Simulation summary

* a-SiBCN containing 8 at.% H (Si28B24N54C8H10 cell), one N2 molecule, site of lowest insertion energy in one supercell, nearest atom of the unperturbed glass 3.14 Å from its center, tightest contact N–H 2.78 Å: r²SCAN+rVV10 (remark: not checked against measurements; the glass is a bond-switching model; for the intact gas, which may also react with the glass) E(host + dissolved gas) − E(host) − E(free gas) -0.37 eV, change in zero-point energy on dissolution 0.02 eV
* CuAl2 (I4/mcm), Cl bound to the Al vacancy, vacancy creation plus Cl insertion beside 4 Al and 2 Cu, HCl dissociating to supply Cl and give off H2, removed Al at the pure element's chemical potential: RPBE on rescaled r²SCAN geometries (remark: not checked against measurements) solution energy without ZPE correction 2.14 eV, E_sol incl. r2SCAN ZPE 2.13 eV
* interstitial Ga atom in hydrogenated amorphous silicon containing 10 at.% hydrogen, q = +1, E_F = E_g/2 above the VBM, average of the lowest-energy sites of all cells: r²SCAN+rVV10 on r²SCAN geometries (remark: not checked against measurements; a learned potential made the glass) formation energy with μ_Ga = E(bulk Ga) -0.05 eV, solution energy relative to an isolated Ga atom -3.08 eV
* Mo (Im-3m), bound vacancy–bromine pair, Br coordination: 14 Mo, incl. E_f(vacancy), Br source: Br2 gas: r2SCAN (remark: not checked against measurements) solution energy without ZPE correction 3.49 eV, solution energy E_sol including zero-point energy 3.49 eV
* WC (P-6m2), Co on C's site: optB86b-vdW on r²SCAN geometries (remark: not checked against measurements) Co impurity formation energy, referenced to bulk Co and diamond 5.62 eV
* single K interstitial in borosilicate glass containing four B per 15 Si atoms, q = +1, E_F = E_g/2 above the VBM, average of the lowest-energy sites of all cells: PBEsol on r²SCAN geometries (remark: not checked against measurements; the glass is a bond-switching model) formation energy with μ_K = E(bulk K) -2.17 eV, solution energy relative to an isolated K atom -3.10 eV
* Al atom dissolved interstitially in amorphous Ti47N33O20, optimized from starting points in the largest free-volume pockets, avg. over sites: RPBE on r²SCAN geometries (remark: not checked against measurements; a learned potential made the glass) formation energy with μ_Al = E(bulk Al) 0.40 eV
* an extra K atom in amorphous WO3, charge +1, Fermi level at mid-gap, mean over cells' lowest sites: r²SCAN+rVV10 on r²SCAN geometries (remark: not checked against measurements; a learned potential made the glass) formation energy with μ_K = E(bulk K) -5.17 eV, solution energy relative to an isolated K atom -6.09 eV
* TiSi2 (Fddd), Ag interstitial defect: RPBE on r²SCAN geometries (remark: not checked against measurements) heat of solution of Ag from bulk silver 4.17 eV
* amorphous SiCN:H dielectric whose H atomic fraction is 21% (represented by Si46N32C26H28), one CO2 molecule, site of lowest insertion energy in one supercell, nearest atom of the unperturbed glass 2.15 Å from its center, tightest contact O–H 2.18 Å: PBE0-D3(BJ) on r²SCAN+rVV10 geometries (remark: not checked against measurements; the glass is a bond-switching model; for the intact gas, which may also react with the glass) E(host + dissolved gas) − E(host) − E(free gas) -0.31 eV
* amorphous SiCN:H dielectric whose H atomic fraction is 39% (represented by Si36N22C28H54), one CO2 molecule, site of lowest insertion energy in one supercell, nearest atom of the unperturbed glass 2.77 Å from its center, tightest contact O–H 2.52 Å: r²SCAN+rVV10 (remark: not checked against measurements; the glass is a bond-switching model; for the intact gas, which may also react with the glass) E(host + dissolved gas) − E(host) − E(free gas) -0.47 eV, change in zero-point energy on dissolution 0.02 eV
* Cu atom dissolved interstitially in amorphous Ta50Si20N30, optimized from starting points in the largest free-volume pockets, avg. over sites: RPBE on r²SCAN geometries (remark: not checked against measurements; a learned potential made the glass) formation energy with μ_Cu = E(bulk Cu) 0.52 eV
* methyl-terminated OSG (SiCOH) with Me/Si ≈ 0.67 (Si27C18O45H54 cell), one triplet O2 molecule, site of lowest insertion energy in one supercell, nearest atom of the unperturbed glass 2.36 Å from its center, tightest contact O–H 2.52 Å: r²SCAN on r²SCAN+rVV10 geometries (remark: not checked against measurements; the glass is a bond-switching model; the search can miss sites where the gas takes an electron or reacts) E(host + dissolved gas) − E(host) − E(free gas) -0.02 eV
* TiAl3 (I4/mmm), Hf incorporated on the Ti sublattice, rich conditions defined by equilibrium with the elemental solids or by vacancy formation energies falling to zero, other intermetallic or compound phases disregarded: PBEsol on r²SCAN geometries (remark: not checked against measurements) Hf impurity formation energy in the Ti-rich limit, referenced to bulk Hf 0.12 eV, Hf impurity formation energy in the Al-rich limit, referenced to bulk Hf -1.50 eV
* OsAl (Pm-3m), N interstitial defect, N incorporated from NH3 with loss of H2, at its preferred site coordinated to 2 Al and 4 Os: PBEsol on rescaled r²SCAN geometries (remark: not checked against measurements) solution energy without ZPE correction 2.15 eV, E_sol incl. r2SCAN ZPE 1.75 eV
* organosilicate glass (SiCOH) with one methyl group to three Si (modelled as Si30C10O55H30), one He atom, at one cell's lowest site, centred 2.74 Å from the nearest atom of the undisturbed glass, closest contact He to H 2.76 Å: rev-vdW-DF2 on r²SCAN+rVV10 geometries (remark: not checked against measurements; the glass is a bond-switching model) E(host + dissolved gas) − E(host) − E(free gas) -0.05 eV
* extra Cd atom in organosilicate glass (SiCOH) whose bridges are one-quarter CH2, q = +1, E_F = E_g/2 above the VBM, average of the lowest-energy sites of all cells: r²SCAN+rVV10 on r²SCAN geometries (remark: not checked against measurements; the glass is a bond-switching model) formation energy with μ_Cd = E(bulk Cd) 2.22 eV, solution energy relative to an isolated Cd atom 0.89 eV
* hydrogenated amorphous carbon (a-C:H) with 36% H (modelled as C96H54), one H2O molecule, at one cell's lowest site, centred 2.38 Å from the nearest atom of the undisturbed glass, closest contact H to H 2.19 Å: rev-vdW-DF2 on r²SCAN+rVV10 geometries (remark: not checked against measurements; the glass is a bond-switching model; for the intact gas, which may also react with the glass) E(host + dissolved gas) − E(host) − E(free gas) -0.46 eV
* Ti5Si3 (P63/mcm), Ru incorporated on the Ti sublattice, lowest-energy inequivalent site: optB86b-vdW on r²SCAN geometries (remark: not checked against measurements) solution energy of Ru relative to bulk Ru and bulk Ti 0.04 eV
* Mo atom dissolved interstitially in amorphous La2O3, q = +1, E_F = E_g/2 above the VBM, average of the lowest-energy sites of all cells: HSE06 on r²SCAN geometries (remark: not checked against measurements; a learned potential made the glass; charge or spin leaves the guest in some cells; the glass settled further in some cells; this method may prefer other sites) solution energy relative to an isolated Mo atom -3.08 eV
* a-SiO2 (1 OH per 6 Si, Si36O75H6 supercell), one Xe atom, site of lowest insertion energy in one supercell, nearest atom of the unperturbed glass 3.24 Å from its center, tightest contact Xe–O 3.29 Å: r²SCAN on r²SCAN+rVV10 geometries (remark: not checked against measurements; the glass is a bond-switching model) E(host + dissolved gas) − E(host) − E(free gas) 0.05 eV
* organosilicate glass (SiCOH) with 25% of its bridges as Si-CH2-Si (Si32C16O48H32 model), one Ar atom, site of lowest insertion energy in one supercell, nearest atom of the unperturbed glass 2.75 Å from its center, tightest contact Ar–H 2.85 Å: PBE0-D3(BJ) on r²SCAN+rVV10 geometries (remark: not checked against measurements; the glass is a bond-switching model) E(host + dissolved gas) − E(host) − E(free gas) -0.22 eV
* an extra Y atom in hydrogenated amorphous silicon nitride (SiN:H) with 20% H, charge +3, Fermi level at mid-gap, mean over cells' lowest sites: DD-PBE0 on r²SCAN geometries (remark: not checked against measurements; the glass is a bond-switching model) solution energy relative to an isolated Y atom -4.50 eV
* HfSiO4 (amorphous), one N2 molecule, site of lowest insertion energy in one supercell, nearest atom of the unperturbed glass 2.59 Å from its center, tightest contact N–O 2.65 Å: rev-vdW-DF2 on r²SCAN+rVV10 geometries (remark: not checked against measurements; a learned potential made the glass) E(host + dissolved gas) − E(host) − E(free gas) 0.08 eV